Computed values

FeSbO4 (I41md) ((001) plane strained biaxially by -1.2%) was studied in r2SCAN, where its net spin moment equals 0.00 μ_B/atom.
Within r2SCAN, PdCuFe2Te8 (C2/m) is found to have a net spin moment of 0.20 μ_B/atom.
Within HSE06, Co2VGe (Fm-3m) is found to have a net spin moment of 0.75 μ_B/atom.
Within HSE06, NiCo2Fe (I-4m2) ((001) plane strained biaxially by +1.6%) is found to have a net spin moment of 1.89 μ_B/atom.
CaMnAs2 (I4/mmm) (at 1.5 GPa) was studied in PBEsol, where its net spin moment equals 0.00 μ_B/atom.
AgFeO4 (I-4) was studied in MN15-L, where its net spin moment equals 0.20 μ_B/atom.
FeCo2Ga (Fm-3m) (at 6 GPa) was studied in HSE06, where its net spin moment equals 1.32 μ_B/atom. In experiments on FeCo2Ga (Fm-3m) at ambient pressure, the saturation moment per atom is 1.29 μB.
CrScNa2Se4 (P2/m) (up-up-down spin configuration) was studied in HSE06, where its net spin moment equals 0.12 μ_B/atom.
CrBiI6 (C2) was studied in HSE06, where its net spin moment equals 0.38 μ_B/atom.
Within HLE17, YFe2CoC (P4/mmm) is found to have a net spin moment of 1.18 μ_B/atom.
Ag6NiCo (Cmmm) was studied in PBEsol, where its net spin moment equals 0.22 μ_B/atom.
Pr2O2Se (P-3m1) (fixed Pr2O2S cell) was studied in HSEsol, where its net spin moment equals 0.80 μ_B/atom.
W2Fe3Si (P63/mmc) (spins parallel) was studied in AM05, where its net spin moment equals 0.75 μ_B/atom.
Within mBEEF, Ni4Pt2PdFe (P-4m2) (pressure: 12 GPa) is found to have a net spin moment of 0.91 μ_B/atom.
Within rev-vdW-DF2, Au2U (Cmmm) is found to have a net spin moment of 0.00 μ_B/atom.
Ir6AgNi (P4/mmm) was studied in r2SCAN+SOC, where its net spin moment equals 0.46 μ_B/atom.